Computed values

crystal, space group, method, E_form [eV/atom]
SSc3Te2, "Immm, #71", r2SCAN, -1.5
AlLa3Ni3, "Cmcm, #63", r2SCAN, -0.4